{"formula": "Ga₃In₂P₃Se₂Te", "sg": "Pmm2, No. 25", "xc": "MS0", "energy of mixing from In2Ga3P3Se3 and In2Ga3P3Te3 in the Pmm2 structure [meV/atom]": -7.621}